[optB88-vdW//rev-vdW-DF2] Al(CH₃)ClF on aluminum-terminated D0₂₃-structured ZrAl₃(110) (remark: the same calculation in rev-vdW-DF2 missed its lab check on binding energies): harmonic Gibbs free energy of adsorption at 10 Pa and 200 °C = -0.66 eV, harmonic Gibbs free energy of adsorption at 10 Pa and 300 °C = -0.39 eV, harmonic Gibbs free energy of adsorption at 10 Pa and 400 °C = -0.13 eV
[r2SCAN+rVV10] a-Zn₂SiO₄, reaction Si-O + CH3OH → Si-OCH3 + H-O of one molecule with one Si-O bond, one typical bond, r(Si–O) = 1.65 Å, CN(attacked Si) = 4 O, CN(leaving O) = 1 Si + 2 Zn, θ at O = 90°, 161° relative to the bond (remark: a learned potential made the glass; the attacked bond doesn't fully break): calculated zone-centre energy gap of the cell at the reaction's saddle point = 2.62 eV, calculated Γ-point band gap of the product supercell = 2.74 eV
[r2SCAN molecular dynamics] amorphous SiO₂ with Si-CH₃ at a density of 4.1 nm⁻², recoil ejection of Si from the surface, one trajectory with 28.22 eV imparted along the outward normal to Si lying 5.60 Å below the uppermost atom and held to the surface by 4 Si-O bonds, 1.45 nm² surface cell at 0 K (remark: a learned potential made the glass): silicon height increase Δh at 117.99 fs = 6.50 Å, silicon height increase Δh at 135.99 fs = 7.02 Å
[optB88-vdW//rev-vdW-DF2] the reaction CH3CH2CH2CH* → CH3CH2CH2C* + H* on Ir(100) (remark: not checked against measurements): reaction energy at infinite separation of the adsorbed species = -0.71 eV